DFT results

1. Cu(hfac) adsorbed on Al-terminated θ-CuAl2(001), hfac: hexafluoroacetylacetonate: rev-vdW-DF2 shortest bond from adsorbate Cu to surface Al 2.30 Å, shortest bond from adsorbate Cu to surface Cu 2.79 Å, shortest bond from adsorbate O to surface Al 1.84 Å, shortest bond from adsorbate C to surface Al 2.09 Å, longest Cu-C bond length within the adsorbate 2.33 Å, longest O-C bond length within the adsorbate 1.50 Å